Computed values

CoNiGe2 (#26) by DFT-PBE → density of states within about 0.2 eV of the Fermi level 0.335 states/eV per atom
IrCu (Cmmm) by WC → density of states within about 0.2 eV of the Fermi level 1.054 states/eV per atom, mean Fermi velocity 3.935 10⁵ m/s
Sr2CuWO6 (#87) by DFT-PBE (remark: doubtful) → density of states within about 0.2 eV of the Fermi level 0.112 states/eV per atom, spin polarisation near the Fermi level -39.27 %
PtNi3Al4 (R3), +1% uniaxial strain along [0001] by DFT-PBEsol → density of states within about 0.2 eV of the Fermi level 0.260 states/eV per atom, energy relative to the unstrained cell 0.757 meV/atom, uniaxial stress, positive in tension 1.936 GPa